Task: estimate the phonons at Γ and the response to a field (r²SCAN+rVV10) result for CdZn2Se3 [Cc].
Answer: static relative permittivity supplied to AMSET 9.6 and effective phonon energy for polar optical scattering 28 meV

Q: What does phonons at Γ and the response to a field (r²SCAN) give for CuGa3P2Se2 [Fmm2] (temperature: 600, bands: hse06, carriers: holes, doping: 19)?
A: The static relative permittivity supplied to AMSET is 12.6 and the effective phonon energy for polar optical scattering is 31 meV.

Q: What does phonons at Γ and the response to a field (r²SCAN+rVV10) give for defect chalcopyrite HgGa2Te4?
A: The static relative permittivity supplied to AMSET is 13.8 and the effective phonon energy for polar optical scattering is 15 meV.

Task: estimate the phonons at Γ and the response to a field (r²SCAN+rVV10) result for beta-GaS [P63/mmc].
Answer: static relative permittivity supplied to AMSET 8.0 and effective phonon energy for polar optical scattering 44 meV

Q: What does phonons at Γ and the response to a field (r²SCAN+rVV10) give for CaSnCl4 [C2/m]?
A: The static relative permittivity supplied to AMSET is 35.9 and the effective phonon energy for polar optical scattering is 25 meV.

Task: estimate the phonons at Γ and the response to a field (r²SCAN+rVV10) result for Ce3Pt3Sb4 [I-43d] (temperature: 600, carriers: electrons, doping: 19).
Answer: static relative permittivity supplied to AMSET 48.7 and effective phonon energy for polar optical scattering 14 meV

Q: What does phonons at Γ and the response to a field (r²SCAN) give for Zn2TaN3 [Cmc21]?
A: The static relative permittivity supplied to AMSET is 12.1 and the effective phonon energy for polar optical scattering is 69 meV.

Q: What does phonons at Γ and the response to a field (r²SCAN+rVV10) give for BaSrMgP2 [Cmc21]?
A: The static relative permittivity supplied to AMSET is 14.7 and the effective phonon energy for polar optical scattering is 34 meV.